Relaxed structures from a DFT study of an adlayer of CH3C on Al/Cu-terminated θ-CuAl2(101)

They can include metastable forms and reference structures, such as a clean host or a free molecule. Learned potentials proposed many of the starting structures, and made any amorphous part.

A slab (Al48C12Cu24H18), relaxed in rev-vdW-DF2 with the first 30 atoms held:
102
Lattice="12.0884 0 0 -3.0221 11.6434 0 0 0 22.5" pbc="T T F"
Al 3.979 2.763 6
Al 10.023 2.763 6
Al 0.957 6.644 6
Al 7.001 6.644 6
Al -2.065 10.525 6
Al 3.979 10.525 6
Cu 0 1.254 6.348
Cu 6.044 1.254 6.348
Cu 3.022 5.135 6.348
Cu 9.066 5.135 6.348
Cu 0 9.016 6.348
Cu 6.044 9.016 6.348
Al 0.957 3.626 6.696
Al 7.001 3.626 6.696
Al 3.979 7.507 6.696
Al 10.023 7.507 6.696
Al 0.957 11.388 6.696
Al 7.001 11.388 6.696
Al 2.065 1.235 7.896
Al 8.11 1.235 7.896
Al -0.957 5.116 7.896
Al 5.088 5.116 7.896
Al 2.065 8.997 7.896
Al 8.11 8.997 7.896
Cu 3.022 3.607 8.244
Cu 9.066 3.607 8.244
Cu 0 7.488 8.244
Cu 6.044 7.488 8.244
Cu 3.022 11.369 8.244
Cu 9.066 11.369 8.244
Al 5.037 2.085 8.592
Al 11.113 2.074 8.571
Al 1.998 5.904 8.582
Al 8.158 5.985 8.598
Al -0.985 9.87 8.629
Al 5.082 9.869 8.578
Al 3.901 7.49 9.544
Al 7.019 3.52 9.663
Al 0.95 3.577 9.809
Al 10.077 7.495 9.804
Al 0.975 11.357 9.764
Al 7.021 11.316 9.855
Cu 9.056 1.999 10.107
Cu 6.061 5.883 10.086
Cu 2.982 2.167 10.221
Cu -0.012 5.894 10.173
Cu 3.019 9.773 10.176
Cu 9.041 9.829 10.205
Al 0.832 0.623 10.387
Al 10.131 4.265 10.444
Al 0.999 8.199 10.403
Al 7.069 0.404 10.511
Al 7.083 8.184 10.605
Al 3.836 4.624 10.888
Al 5.131 2.075 11.574
Al 8.171 5.797 11.571
Cu 6.212 4.257 11.911
Al 4.972 6.986 11.945
Cu 3.089 0.519 11.992
Al 10.898 2.01 11.956
Cu 8.995 0.368 12.076
Cu -0.02 4.166 12.136
Cu 2.779 8.173 12.119
Cu 9.268 8.208 12.088
Al 1.447 6.163 12.279
Al 1.485 2.284 12.418
Al 8.139 2.859 12.367
Al -1.371 6.363 12.371
C 6.106 8.56 12.448
Al 4.626 9.942 12.381
Al -1.646 10.579 12.443
Al 1.814 10.63 12.389
Al 7.511 10.107 12.457
C 3.422 5.908 12.555
C 9.476 1.818 13.364
C 0.026 5.648 13.512
C 3.052 9.667 13.515
C 9.12 9.688 13.523
H 7.301 7.325 13.889
C 6.373 7.925 13.864
C 3.533 5.301 13.982
H 2.834 4.458 14.138
H 4.544 4.904 14.189
H 5.556 7.262 14.228
H 6.466 8.694 14.652
C 9.677 1.625 14.846
H 3.307 6.048 14.762
C -0.004 5.394 15.002
C 2.953 9.364 14.995
C 9.282 9.405 15.009
H 10.492 0.911 15.059
H 8.771 1.235 15.343
H 9.94 2.573 15.349
H 0.848 4.777 15.337
H -0.92 4.87 15.324
H 3.728 8.656 15.338
H 1.978 8.93 15.276
H -1.76 9.171 15.272
H 8.673 8.556 15.363
H 0.043 6.339 15.572
H 3.076 10.282 15.599
H 8.994 10.281 15.616

A slab (Al48C12Cu24H18), relaxed in rev-vdW-DF2 with the first 30 atoms held:
102
Lattice="12.0884 0 0 -3.0221 11.6434 0 0 0 22.5" pbc="T T F"
Al 3.979 2.763 6
Al 10.023 2.763 6
Al 0.957 6.644 6
Al 7.001 6.644 6
Al -2.065 10.525 6
Al 3.979 10.525 6
Cu 0 1.254 6.348
Cu 6.044 1.254 6.348
Cu 3.022 5.135 6.348
Cu 9.066 5.135 6.348
Cu 0 9.016 6.348
Cu 6.044 9.016 6.348
Al 0.957 3.626 6.696
Al 7.001 3.626 6.696
Al 3.979 7.507 6.696
Al 10.023 7.507 6.696
Al 0.957 11.388 6.696
Al 7.001 11.388 6.696
Al 2.065 1.235 7.896
Al 8.11 1.235 7.896
Al -0.957 5.116 7.896
Al 5.088 5.116 7.896
Al 2.065 8.997 7.896
Al 8.11 8.997 7.896
Cu 3.022 3.607 8.244
Cu 9.066 3.607 8.244
Cu 0 7.488 8.244
Cu 6.044 7.488 8.244
Cu 3.022 11.369 8.244
Cu 9.066 11.369 8.244
Al 5.056 2.083 8.588
Al 11.108 2.059 8.621
Al 1.988 5.91 8.589
Al 8.109 5.952 8.575
Al -0.966 9.85 8.601
Al 5.062 9.892 8.617
Al 3.89 7.501 9.553
Al 7.006 3.542 9.68
Al 10.055 7.435 9.745
Al 0.966 3.572 9.835
Al 7.044 11.313 9.839
Al 0.983 11.389 9.758
Cu 8.986 2.001 10.136
Cu 3.018 2.12 10.137
Cu 6.026 5.898 10.081
Cu 9.028 9.751 10.118
Cu -0.019 5.889 10.171
Cu 2.967 9.771 10.183
Al 0.994 0.485 10.423
Al 10.117 4.247 10.448
Al 0.76 8.285 10.516
Al 6.86 0.475 10.593
Al 6.997 8.255 10.607
Al 3.779 4.662 10.895
Al 8.129 5.772 11.529
Al 11.06 1.853 11.688
Cu 6.15 4.326 11.923
Cu 2.987 0.406 11.995
Cu 9.013 0.436 12.044
Al 4.786 2.251 12.033
Al 5.009 6.997 11.963
Cu 9.146 8.065 12.015
Cu 2.793 8.088 12.066
Al -1.341 10.009 12.092
Cu -0.1 4.075 12.159
Al 1.38 6.102 12.259
Al -1.414 6.294 12.349
Al 1.551 10.302 12.342
Al 7.619 2.457 12.356
Al 1.778 2.585 12.373
Al 4.559 10.017 12.424
Al 7.597 10.196 12.435
C 3.371 6.008 12.548
C 6.073 8.653 12.458
C 9.28 9.608 13.342
C 3.325 1.864 13.353
C -0.025 5.609 13.516
C 2.951 9.618 13.491
H 7.259 7.415 13.912
C 6.363 8.062 13.891
C 3.477 5.479 14.011
H 2.735 4.695 14.24
H 4.465 5.026 14.215
H 5.522 7.468 14.309
H 6.529 8.858 14.642
H 3.324 6.291 14.741
C 3.492 1.602 14.832
C 9.501 9.416 14.832
H 4.368 0.961 15.037
C -0.056 5.383 15.01
C 2.847 9.274 14.963
H -1.592 8.989 15.052
H 1.917 8.731 15.214
H 2.616 1.1 15.278
H -0.98 4.884 15.346
H 3.688 8.654 15.321
H 8.76 8.752 15.31
H 3.648 2.543 15.393
H 0.785 4.758 15.357
H -2.64 10.383 15.365
H 0.012 6.339 15.56
H 2.854 10.189 15.582

A slab (Al48C12Cu24H18), relaxed in rev-vdW-DF2 with the first 30 atoms held:
102
Lattice="12.0884 0 0 -3.0221 11.6434 0 0 0 22.5" pbc="T T F"
Al 3.979 2.763 6
Al 10.023 2.763 6
Al 0.957 6.644 6
Al 7.001 6.644 6
Al -2.065 10.525 6
Al 3.979 10.525 6
Cu 0 1.254 6.348
Cu 6.044 1.254 6.348
Cu 3.022 5.135 6.348
Cu 9.066 5.135 6.348
Cu 0 9.016 6.348
Cu 6.044 9.016 6.348
Al 0.957 3.626 6.696
Al 7.001 3.626 6.696
Al 3.979 7.507 6.696
Al 10.023 7.507 6.696
Al 0.957 11.388 6.696
Al 7.001 11.388 6.696
Al 2.065 1.235 7.896
Al 8.11 1.235 7.896
Al -0.957 5.116 7.896
Al 5.088 5.116 7.896
Al 2.065 8.997 7.896
Al 8.11 8.997 7.896
Cu 3.022 3.607 8.244
Cu 9.066 3.607 8.244
Cu 0 7.488 8.244
Cu 6.044 7.488 8.244
Cu 3.022 11.369 8.244
Cu 9.066 11.369 8.244
Al 11.107 2.045 8.603
Al 5.044 2.075 8.581
Al 1.998 5.94 8.602
Al 8.116 5.979 8.575
Al -1.002 9.838 8.604
Al 5.069 9.87 8.61
Al 3.957 7.467 9.597
Al 7.003 3.562 9.666
Al 0.94 3.564 9.801
Al 10.037 7.469 9.754
Al 0.96 11.341 9.781
Al 7.002 11.319 9.819
Cu 6.011 5.912 10.042
Cu 9.013 1.992 10.138
Cu 3.024 2.111 10.146
Cu 2.968 9.759 10.134
Cu -0.057 5.887 10.184
Cu 9.001 9.798 10.176
Al 1.078 0.429 10.445
Al 10.056 4.24 10.49
Al 0.851 8.234 10.454
Al 6.756 0.615 10.571
Al 6.936 8.39 10.742
Al 3.676 4.653 10.924
Al 8.059 5.818 11.543
Al 11.017 1.858 11.803
Al -0.95 9.733 11.808
Cu 6.075 4.378 11.897
Al 4.704 9.974 11.898
Cu 2.919 8.022 11.953
Cu 9.081 8.088 12.038
Cu 3.131 0.347 12.077
Cu 8.835 0.487 12.088
Al 4.753 2.313 12.101
Cu -0.104 4.078 12.104
Al 5.073 6.72 12.121
Al 1.79 2.566 12.343
Al 7.615 2.619 12.293
Al 1.298 6.159 12.315
Al -1.5 6.271 12.35
Al 1.701 10.143 12.36
C 5.834 8.49 12.5
C 3.268 5.969 12.552
Al 8.623 10.652 12.55
C 10.525 0.475 13.168
C -2.179 9.395 13.316
C 3.294 1.881 13.393
C -0.118 5.58 13.518
C 6.421 8.633 13.917
C 3.347 5.506 14.047
H 7.198 7.875 14.129
H 6.878 9.622 14.107
H 2.604 4.729 14.296
H 4.331 5.069 14.297
C 10.462 0.831 14.648
H 3.177 6.352 14.734
H 5.632 8.513 14.681
C -1.808 9.092 14.748
H 9.943 1.789 14.832
H -1.032 8.308 14.821
C 3.407 1.647 14.882
C -0.174 5.268 14.997
H 11.471 0.916 15.096
H 4.277 1.014 15.132
H 9.925 0.064 15.233
H 2.518 1.149 15.306
H 0.624 4.571 15.308
H -1.129 4.803 15.294
H 9.416 8.745 15.341
H -1.406 9.987 15.257
H 3.536 2.599 15.43
H -0.056 6.179 15.61

A slab (Al48C16Cu24H24), relaxed in rev-vdW-DF2 with the first 30 atoms held:
112
Lattice="12.0884 0 0 -3.0221 11.6434 0 0 0 22.5" pbc="T T F"
Al 3.979 2.763 6
Al 10.023 2.763 6
Al 0.957 6.644 6
Al 7.001 6.644 6
Al -2.065 10.525 6
Al 3.979 10.525 6
Cu 0 1.254 6.348
Cu 6.044 1.254 6.348
Cu 3.022 5.135 6.348
Cu 9.066 5.135 6.348
Cu 0 9.016 6.348
Cu 6.044 9.016 6.348
Al 0.957 3.626 6.696
Al 7.001 3.626 6.696
Al 3.979 7.507 6.696
Al 10.023 7.507 6.696
Al 0.957 11.388 6.696
Al 7.001 11.388 6.696
Al 2.065 1.235 7.896
Al 8.11 1.235 7.896
Al -0.957 5.116 7.896
Al 5.088 5.116 7.896
Al 2.065 8.997 7.896
Al 8.11 8.997 7.896
Cu 3.022 3.607 8.244
Cu 9.066 3.607 8.244
Cu 0 7.488 8.244
Cu 6.044 7.488 8.244
Cu 3.022 11.369 8.244
Cu 9.066 11.369 8.244
Al 5.064 2.123 8.586
Al 11.117 2.077 8.604
Al 2.001 5.923 8.58
Al 8.116 5.962 8.557
Al 5.069 9.84 8.561
Al -0.947 9.888 8.618
Al 3.893 7.501 9.567
Al 7.025 3.556 9.723
Al 10.058 7.458 9.721
Al 1.004 3.573 9.793
Al 7.046 11.308 9.81
Al 0.995 11.451 9.786
Cu 9.001 2.004 10.146
Cu 6.018 5.878 10.086
Cu 9.03 9.788 10.129
Cu -0.02 5.89 10.16
Cu 2.94 9.767 10.171
Cu 3.135 2.23 10.281
Al 7.224 0.249 10.412
Al 0.898 0.567 10.475
Al 10.073 4.244 10.46
Al 0.758 8.284 10.512
Al 6.994 8.238 10.595
Al 3.762 4.687 10.917
Al 8.155 5.859 11.465
Cu 9.077 0.266 12.04
Cu 2.984 0.442 12.012
Al 10.934 2.007 11.975
Cu 6.176 4.446 12.028
Al 5.014 6.986 11.972
Cu 2.801 8.112 12.038
Cu 9.181 8.096 11.964
Cu -0.08 4.19 12.059
Al -1.368 10.078 12.13
Al 1.385 6.162 12.266
Al -1.392 6.353 12.349
Al 1.512 10.305 12.343
Al 1.572 2.517 12.392
Al 4.536 9.966 12.433
Al 7.628 10.089 12.437
Al 4.516 2.408 12.542
Al 7.974 2.474 12.495
C 6.071 8.634 12.483
C 3.366 6.036 12.566
C 6.251 2.931 13.288
C 9.562 1.696 13.372
C 9.284 9.591 13.381
C -0.021 5.626 13.509
C 2.926 9.643 13.493
C 2.958 1.798 13.553
H 7.236 7.353 13.914
C 6.38 8.052 13.916
C 3.437 5.554 14.049
H 2.86 4.628 14.216
H 4.471 5.333 14.366
H 5.519 7.519 14.369
H 6.626 8.847 14.646
H 3.039 6.315 14.74
C 9.807 1.47 14.846
C 6.281 3.071 14.818
C 9.548 9.276 14.843
H 10.629 0.753 15.027
C 2.865 1.365 14.999
C -0.06 5.332 14.989
H -1.522 8.876 15.004
C 2.797 9.28 14.959
H 2 0.708 15.194
H 5.333 3.449 15.239
H 7.078 3.752 15.167
H 1.868 8.726 15.187
H 3.766 0.813 15.321
H 6.466 2.094 15.299
H 0.792 4.709 15.314
H -0.977 4.796 15.288
H 8.848 8.539 15.275
H 3.638 8.666 15.327
H 8.917 1.08 15.371
H 10.091 2.411 15.352
H -2.618 10.189 15.462
H -0.021 6.261 15.586
H 2.78 10.19 15.586
H 2.768 2.235 15.675

A slab (Al48C16Cu24H24), relaxed in rev-vdW-DF2 with the first 30 atoms held:
112
Lattice="12.0884 0 0 -3.0221 11.6434 0 0 0 22.5" pbc="T T F"
Al 3.979 2.763 6
Al 10.023 2.763 6
Al 0.957 6.644 6
Al 7.001 6.644 6
Al -2.065 10.525 6
Al 3.979 10.525 6
Cu 0 1.254 6.348
Cu 6.044 1.254 6.348
Cu 3.022 5.135 6.348
Cu 9.066 5.135 6.348
Cu 0 9.016 6.348
Cu 6.044 9.016 6.348
Al 0.957 3.626 6.696
Al 7.001 3.626 6.696
Al 3.979 7.507 6.696
Al 10.023 7.507 6.696
Al 0.957 11.388 6.696
Al 7.001 11.388 6.696
Al 2.065 1.235 7.896
Al 8.11 1.235 7.896
Al -0.957 5.116 7.896
Al 5.088 5.116 7.896
Al 2.065 8.997 7.896
Al 8.11 8.997 7.896
Cu 3.022 3.607 8.244
Cu 9.066 3.607 8.244
Cu 0 7.488 8.244
Cu 6.044 7.488 8.244
Cu 3.022 11.369 8.244
Cu 9.066 11.369 8.244
Al 11.081 2.065 8.522
Al 2.065 5.946 8.527
Al 5.089 2.106 8.649
Al 8.079 5.99 8.588
Al 5.006 9.835 8.581
Al -0.974 9.865 8.608
Al 0.976 3.476 9.673
Al 6.974 3.702 9.723
Al 3.992 7.403 9.675
Al 9.993 7.51 9.704
Al 6.989 11.349 9.738
Al 0.978 11.359 9.781
Cu 0.011 5.891 10.004
Cu 8.978 2.081 10.133
Cu 6.004 5.953 10.155
Cu 2.933 9.685 10.171
Cu 9.011 9.786 10.226
Cu 3.177 2.176 10.34
Al 6.854 8.439 10.327
Al 1.105 0.334 10.48
Al 7.028 0.314 10.496
Al 10.004 4.345 10.48
Al 0.827 8.412 10.75
Al 11.163 1.963 11.385
Al 2.002 5.63 11.365
Al 4.418 4.179 11.645
Al 8.451 6.28 11.741
Cu -0.049 4.264 11.922
Cu 9.102 0.64 12.04
Cu 3.009 7.821 11.964
Cu 2.917 0.203 12.101
Al 5.008 1.46 12.097
Al -0.95 6.649 12.11
Al 7.499 2.448 12.159
Cu 6.668 4.796 12.239
Al 5.536 9.938 12.186
Al 1.589 2.416 12.312
C 10.033 5.046 12.443
Al -1.589 9.702 12.363
Al 5.226 7.036 12.452
C -0.148 8.353 12.537
Al 8.109 11.096 12.451
C 3.533 5.781 12.648
Cu 7.862 8.525 12.598
Al 2.788 10.27 12.56
C 5.744 3.139 12.955
C 7.062 6.652 13.2
C 4.193 8.934 13.242
C 1.51 11.556 13.275
H 9.776 3.222 13.642
C 9.005 9.861 13.625
C 9.688 4.322 13.746
C 0.502 8.35 13.934
H 8.664 4.52 14.101
C 3.19 5.474 14.125
H 1.087 7.434 14.128
H 1.186 9.2 14.098
H 2.598 4.548 14.247
C 5.592 3.078 14.49
H 10.375 4.611 14.561
H 2.608 6.28 14.598
H 4.102 5.348 14.732
C 7.355 6.62 14.707
H -0.257 8.412 14.737
C 4.226 0.056 14.767
H 4.538 2.985 14.797
C 4.283 8.761 14.774
H 6.124 2.214 14.924
H 8.43 6.521 14.932
H 3.644 0.963 15
H 5.989 3.977 14.985
H 4.701 7.788 15.087
C 9.009 9.827 15.141
H 6.843 5.788 15.223
H 7.021 7.548 15.201
H 4.923 9.534 15.237
H 0.608 10.852 15.151
H 3.294 8.831 15.261
H 5.144 0.093 15.385
H 9.366 8.861 15.541
H 8.011 10.002 15.579
H -2.413 10.607 15.552

A slab (Al48C16Cu24H24), relaxed in rev-vdW-DF2 with the first 30 atoms held:
112
Lattice="12.0884 0 0 -3.0221 11.6434 0 0 0 22.5" pbc="T T F"
Al 3.979 2.763 6
Al 10.023 2.763 6
Al 0.957 6.644 6
Al 7.001 6.644 6
Al -2.065 10.525 6
Al 3.979 10.525 6
Cu 0 1.254 6.348
Cu 6.044 1.254 6.348
Cu 3.022 5.135 6.348
Cu 9.066 5.135 6.348
Cu 0 9.016 6.348
Cu 6.044 9.016 6.348
Al 0.957 3.626 6.696
Al 7.001 3.626 6.696
Al 3.979 7.507 6.696
Al 10.023 7.507 6.696
Al 0.957 11.388 6.696
Al 7.001 11.388 6.696
Al 2.065 1.235 7.896
Al 8.11 1.235 7.896
Al -0.957 5.116 7.896
Al 5.088 5.116 7.896
Al 2.065 8.997 7.896
Al 8.11 8.997 7.896
Cu 3.022 3.607 8.244
Cu 9.066 3.607 8.244
Cu 0 7.488 8.244
Cu 6.044 7.488 8.244
Cu 3.022 11.369 8.244
Cu 9.066 11.369 8.244
Al 5.059 2.095 8.584
Al 11.114 2.067 8.583
Al 2 5.93 8.566
Al 8.158 5.998 8.563
Al -0.965 9.89 8.626
Al 5.074 9.856 8.551
Al 3.904 7.51 9.562
Al 7.035 3.544 9.688
Al 0.921 3.601 9.756
Al 10.069 7.511 9.79
Al 7.046 11.287 9.799
Al 1.001 11.378 9.808
Cu 6.061 5.866 10.042
Cu 9.048 2.001 10.141
Cu 3.003 2.209 10.22
Cu -0.027 5.923 10.179
Cu 2.973 9.774 10.212
Cu 9.088 9.842 10.233
Al 7.192 0.296 10.432
Al 0.899 0.567 10.443
Al 0.956 8.23 10.428
Al 10.1 4.252 10.472
Al 7.066 8.21 10.542
Al 3.703 4.745 10.765
Al 5.124 2.129 11.485
Al 8.179 5.852 11.487
Al 5.047 6.895 11.947
Cu 9.092 0.296 12.016
Cu 3.128 0.666 12.041
Al 10.949 2.033 11.993
Cu 6.185 4.435 11.971
Cu -0.052 4.22 12.101
Cu 2.886 8.076 12.057
Cu 9.196 8.158 12.058
Al 1.551 2.465 12.321
Al 1.399 6.204 12.297
Al -1.386 6.397 12.379
C 6.117 8.517 12.382
Al 4.65 9.913 12.356
Al 8.077 2.553 12.469
C 3.388 5.928 12.508
Al 7.497 10.053 12.467
Al 1.675 10.283 12.547
Al -1.651 10.367 12.521
C 6.196 2.751 13.009
C 9.595 1.695 13.386
C 0.023 10.878 13.364
C -0.009 5.677 13.531
C 3.168 9.561 13.531
C 9.015 9.567 13.559
C 6.347 7.87 13.802
C 3.467 5.343 13.948
H 7.296 7.311 13.864
H 2.826 4.448 14.072
H 5.543 7.169 14.13
H 4.489 5.026 14.218
C 5.782 2.562 14.458
H 4.692 2.656 14.612
H 6.36 8.634 14.601
H 3.138 6.075 14.705
H 6.068 1.557 14.821
C 9.787 1.403 14.855
C 0.028 11.167 14.865
H 10.562 0.631 15.022
C -0.055 5.358 15.006
C 3.083 9.156 14.989
C 9.209 9.21 15.021
H 6.269 3.292 15.129
H 2.156 0.085 15.188
H 3.928 0.114 15.178
H -1.859 8.841 15.222
H 8.864 1.043 15.343
H 0.805 4.746 15.329
H -0.965 4.802 15.29
H 3.871 8.444 15.294
H 2.115 8.692 15.251
H 10.114 2.305 15.403
H 8.519 8.428 15.381
H 0.049 10.232 15.452
H -0.039 6.28 15.615
H 3.191 10.039 15.646
H 9.06 10.089 15.673

A slab (Al48C16Cu24H24), relaxed in rev-vdW-DF2 with the first 30 atoms held:
112
Lattice="12.0884 0 0 -3.0221 11.6434 0 0 0 22.5" pbc="T T F"
Al 3.979 2.763 6
Al 10.023 2.763 6
Al 0.957 6.644 6
Al 7.001 6.644 6
Al -2.065 10.525 6
Al 3.979 10.525 6
Cu 0 1.254 6.348
Cu 6.044 1.254 6.348
Cu 3.022 5.135 6.348
Cu 9.066 5.135 6.348
Cu 0 9.016 6.348
Cu 6.044 9.016 6.348
Al 0.957 3.626 6.696
Al 7.001 3.626 6.696
Al 3.979 7.507 6.696
Al 10.023 7.507 6.696
Al 0.957 11.388 6.696
Al 7.001 11.388 6.696
Al 2.065 1.235 7.896
Al 8.11 1.235 7.896
Al -0.957 5.116 7.896
Al 5.088 5.116 7.896
Al 2.065 8.997 7.896
Al 8.11 8.997 7.896
Cu 3.022 3.607 8.244
Cu 9.066 3.607 8.244
Cu 0 7.488 8.244
Cu 6.044 7.488 8.244
Cu 3.022 11.369 8.244
Cu 9.066 11.369 8.244
Al 5.039 2.095 8.569
Al 11.149 2.07 8.611
Al 1.978 5.908 8.6
Al 8.108 5.965 8.571
Al -0.951 9.868 8.603
Al 5.074 9.853 8.574
Al 6.957 3.574 9.616
Al 3.89 7.506 9.56
Al 0.999 3.557 9.826
Al 10.052 7.422 9.772
Al 7.061 11.294 9.787
Al 1.004 11.42 9.781
Cu 9.029 1.986 10.089
Cu 5.985 5.903 10.06
Cu 9.052 9.773 10.114
Cu -0.063 5.861 10.181
Cu 2.957 9.776 10.173
Cu 3.123 2.197 10.261
Al 7.221 0.273 10.42
Al 1.045 0.484 10.399
Al 0.794 8.284 10.479
Al 10.099 4.192 10.594
Al 6.961 8.359 10.599
Al 3.664 4.704 10.907
Al 7.906 5.983 11.605
Al 11.138 1.815 11.696
Cu 5.949 4.407 11.933
Cu 2.987 0.385 12.001
Cu 9.095 0.473 12.046
Al 5.036 7.007 11.975
Cu 2.842 8.143 12.042
Cu 9.167 8.1 11.98
Cu 0.023 4.14 12.138
Al -1.335 10.009 12.108
Al 7.992 2.862 12.165
Al 1.375 6.232 12.251
Al 1.531 10.294 12.345
Al 1.673 2.503 12.421
C 9.099 4.622 12.363
Al -1.509 6.191 12.418
Al 4.556 2.285 12.452
C 6.061 8.698 12.477
Al 4.569 10.068 12.454
Al 7.634 10.222 12.471
C 3.364 6.082 12.556
C 6.291 2.847 13.152
C 9.3 9.579 13.367
C 3.029 1.707 13.55
C 0.025 5.703 13.519
C 2.954 9.665 13.496
C 9.285 4.35 13.887
C 6.367 8.16 13.924
C 3.454 5.582 14.03
H 7.248 7.489 13.956
H 10.177 3.729 14.079
H 2.902 4.638 14.18
H 8.421 3.83 14.335
H 4.494 5.375 14.342
H 5.517 7.608 14.378
H 9.398 5.274 14.491
H 6.578 8.978 14.641
C 6.171 2.964 14.681
H 3.04 6.32 14.736
C 9.537 9.342 14.848
C 2.963 1.252 14.989
H 5.125 2.959 15.031
C 0.138 5.528 15.02
H -1.544 8.933 15.047
C 2.833 9.297 14.961
H 6.621 3.886 15.093
H 2.094 0.602 15.189
H 6.67 2.111 15.176
H 1.898 8.757 15.196
H 3.864 0.685 15.284
H 1.024 4.94 15.31
H 8.816 8.643 15.308
H 3.667 8.668 15.322
H -2.625 10.288 15.416
H -0.731 5.028 15.479
H 0.237 6.509 15.522
H 2.838 10.205 15.591
H 2.887 2.111 15.683

A slab (Al48C20Cu24H30), relaxed in rev-vdW-DF2 with the first 30 atoms held:
122
Lattice="12.0884 0 0 -3.0221 11.6434 0 0 0 22.5" pbc="T T F"
Al 3.979 2.763 6
Al 10.023 2.763 6
Al 0.957 6.644 6
Al 7.001 6.644 6
Al -2.065 10.525 6
Al 3.979 10.525 6
Cu 0 1.254 6.348
Cu 6.044 1.254 6.348
Cu 3.022 5.135 6.348
Cu 9.066 5.135 6.348
Cu 0 9.016 6.348
Cu 6.044 9.016 6.348
Al 0.957 3.626 6.696
Al 7.001 3.626 6.696
Al 3.979 7.507 6.696
Al 10.023 7.507 6.696
Al 0.957 11.388 6.696
Al 7.001 11.388 6.696
Al 2.065 1.235 7.896
Al 8.11 1.235 7.896
Al -0.957 5.116 7.896
Al 5.088 5.116 7.896
Al 2.065 8.997 7.896
Al 8.11 8.997 7.896
Cu 3.022 3.607 8.244
Cu 9.066 3.607 8.244
Cu 0 7.488 8.244
Cu 6.044 7.488 8.244
Cu 3.022 11.369 8.244
Cu 9.066 11.369 8.244
Al 5.049 2.105 8.531
Al 11.068 2.062 8.563
Al 8.085 5.946 8.564
Al 2.171 6.005 8.634
Al -1.058 9.792 8.579
Al 5.074 9.895 8.584
Al 0.92 11.321 9.559
Al 0.959 3.511 9.682
Al 10.008 7.449 9.671
Al 7.033 3.597 9.762
Al 4.062 7.575 9.784
Al 6.97 11.435 9.805
Cu 2.945 1.936 10.107
Cu 0.171 5.925 10.122
Cu 2.904 9.852 10.143
Cu 9.037 2.099 10.225
Cu 6.07 5.91 10.216
Cu 8.967 9.791 10.162
Al 6.844 0.78 10.322
Al 7.161 8.109 10.299
Al 4.164 4.099 10.548
Al 0.824 0.474 10.635
Al 10.425 4.217 10.744
Al 0.702 8.628 10.866
Al 5.314 9.834 11.519
Al 2.371 6.203 11.618
Cu -0.03 11.518 11.807
Cu 0.711 4.475 12.034
Cu 6.167 4.448 12.065
Al -1.062 6.598 12.077
Al 8.005 6.147 12.202
Cu 3.269 8.573 12.168
Cu 8.357 0.528 12.321
Al -1.9 9.697 12.313
Al 2.481 11.116 12.334
Al 5.652 2.086 12.43
Al -0.355 2.239 12.457
Al 2.761 2.224 12.499
Al 5.341 6.913 12.509
Cu 7.586 8.867 12.539
Al 8.762 3.075 12.588
C 9.69 5.112 12.552
C -0.413 8.399 12.584
Al 7.754 11.478 12.557
C 3.483 6.793 13.122
C 4.172 10.413 13.106
C 4.199 0.886 13.215
C 9.986 1.581 13.336
C 1.212 3.062 13.364
C 6.956 3.189 13.403
C 7.005 7.203 13.535
C 8.754 10.149 13.58
C 0.294 8.619 13.938
C 9.973 4.938 14.094
H 1.168 7.962 14.067
H 0.659 9.656 14.061
H -1.152 4.437 14.277
H 9.204 4.354 14.635
H 10.012 5.911 14.619
C 3.23 6.563 14.601
C 4.556 10.226 14.568
C 4.121 0.638 14.743
H 5.555 9.772 14.681
H 2.168 6.381 14.842
H -0.38 8.434 14.793
C 9.947 1.494 14.884
C 1.321 3.34 14.867
C 6.659 3.436 14.885
H 3.168 0.164 15.031
H 3.786 5.678 14.965
C 7.115 7.202 15.043
H 5.597 3.675 15.079
H 2.257 3.859 15.133
H 3.839 9.576 15.1
C 8.911 10.062 15.088
H 4.572 11.187 15.113
H 1.904 11.627 15.122
H 3.56 7.412 15.228
H 10.155 0.48 15.263
H 4.195 1.579 15.316
H 8.959 1.777 15.285
H 0.504 3.964 15.268
H 7.241 4.268 15.316
H 10.685 2.164 15.358
H 1.307 2.399 15.449
H 8.155 7.21 15.409
H 9.48 9.17 15.404
H 6.89 2.544 15.496
H 6.632 6.304 15.466
H 6.605 8.064 15.508
H -2.627 10.939 15.476
H 7.952 10.031 15.633
